When LaRh5Si2 in Immm is calculated with GGA-PBEsol, the shear modulus is 70 GPa and the modulus of elasticity in tension is 186 GPa.